## thorium aluminum carbide (ThAl4C4) (I4/m)
the RPA on the volume (on r2SCAN's orbitals) results
volume by the RPA: 12.61 Å³ per atom

## Mg2CdZnS4 (Pmn21)
the RPA on the volume (on r2SCAN's orbitals) results
volume by the RPA: 22.30 Å³ per atom